First-principles data

Within DFT (r2SCAN), Sc1 Se2 Y1 (space group P4/mmm) is found to have a density of states within about 0.4 eV of the Fermi level of 0.602 states/eV per atom.